Calculated properties

Within DFT (r2SCAN), the monoclinic CaP7 (10-1) surface [P2_1/c] (top layer Ca, then 2 P) is found to have a work function φ of 4.17 eV.

Within DFT (r2SCAN), the (011) surface of WMo2Al [Ama2] (ending in half a plane of Mo over Mo2Al) is found to have a work function φ of 4.21 eV.

the cubic Ca3Ni4Si4 (110) surface [I-43m] (top layer Ni, then Si) was studied in DFT (r2SCAN), where its work function φ equals 3.70 eV.

Within DFT (r2SCAN), the tetragonal LaRh2SiZn (101) surface [P4/nmm] (top layer 2 La, then RhZn) is found to have a work function φ of 2.24 eV.

Within DFT (r2SCAN), the rock-salt SeY (100) surface [Fm-3m] (top layer SeY, then SeY) is found to have a work function φ of 2.74 eV.

Within DFT (r2SCAN), the cubic GeV7 (110) surface [Pm-3] (top layer half a plane of V, then 2 V and VGe) is found to have a work function φ of 3.88 eV.

the tetragonal B2PTa5 (110) surface [I4/mcm] (top layer 2 Ta, then B) was studied in DFT (r2SCAN), where its work function φ equals 3.40 eV.

the tetragonal Ir2NbTi (001) surface [P4/mmm] (top layer half a plane of Ti, then Ir) was studied in DFT (r2SCAN), where its work function φ equals 2.80 eV.